DFT-PBEsol run on Ag2HgSiSe4 (space group I-42m) finished: rigidity modulus = 15 GPa, Young's modulus (Y) = 41 GPa